Computed values

According to DFT-PBEsol, ScAuTe2 (#166) has an electronic density of states near the Fermi level (within about 0.2 eV) of 0.192 states/eV per atom and a Fermi-surface average of v_F of 3.989 10⁵ m/s.

At the DFT-r2SCAN level, Zr2NiGa3 (#166) shows an electronic density of states near the Fermi level (within about 0.2 eV) of 0.800 states/eV per atom.

According to DFT-HSE06, ZrMnZn3Hg (#160) (uniaxially strained by +2.4% along [0001], zero transverse strain) has a calculated bandgap of 0.00 eV.

According to evGW0@r2SCAN, Ba2Bi2O7 (#12) (-3.6% biaxial strain parallel to (010), zero out-of-plane strain) has a calculated minimum direct band gap of 3.632 eV.

At the rev-vdW-DF2 level, MnPd5As (#123) (all spins aligned parallel) shows a volume per atom of 15.5 Å3/atom.

According to rVV10, C6H9N3S2 (P21) (at 0.5 GPa) has a first-shell C bond distance (max.) of 1.689 Å and a relative volume change of -5.874 %.

At the SevenNet-0 (machine-learned potential) level, Ti2TaNbCo12 (#123) shows a G_Hill of 57.09 GPa, a polycrystalline Young's modulus (Hill) of 156.1 GPa, a C11 of 234.8 GPa, a C12 of 173.9 GPa, a C13 of 178.4 GPa and a C33 of 231.3 GPa.

According to PET-OMat-S (machine-learned potential), MgMnCo2 (#166) has a bulk modulus B_0 of 126 GPa.

At the PBEsol+SOC level, ErIrSi3 (#107) (-1.6% [001] uniaxial strain) shows an electronic density of states near the Fermi level (within about 0.2 eV) of 1.343 states/eV per atom, a highest spin magnetic moment among all atomic sites of 2.354 μ_B and a maximum absolute site-resolved orbital moment m_orb of 3.589 μ_B.

At the DFT-r2SCAN level, Mn2Ga2Si (#164) (-3% biaxial strain parallel to (0001), zero out-of-plane strain) shows an electronic density of states near the Fermi level (within about 0.2 eV) of 0.416 states/eV per atom, a spin polarisation near the Fermi level of -19.90 % and a highest spin magnetic moment among all atomic sites of 2.346 μ_B.

At the AM05 level, AgSbO2 (#166) shows a volume per atom of 15.3 Å3/atom.

At the DFT-HSE06 level, Sc4ZrTaCo6 (I4/mmm) shows a calculated bandgap of 0.00 eV.

At the vdW-DF2 level, CSe2 (#205) (under an applied pressure of 6 GPa) shows an electron effective mass m* of 1.70 m0.

At the HISS level, C6H5ClN2 (P-1) (remark: doubtful) shows a harmonic mean of the directional hole effective masses of 3.290 m0.

According to WC, MoAg (R-3m) has a formation enthalpy of 0.49 eV per atom.

According to DFT-PBEsol, Mn2CoGe (F-43m) (remark: doubtful) has a C12 of 190.3 GPa, a C44 of 145.1 GPa, a highest spin magnetic moment among all atomic sites of 2.651 μ_B, a Poisson's ratio from the Hill-averaged bulk and shear moduli of 0.320, a longitudinal sound velocity v_l (polycrystalline) of 6.176 km s⁻¹ and a polycrystalline transverse sound velocity of 3.179 km s⁻¹.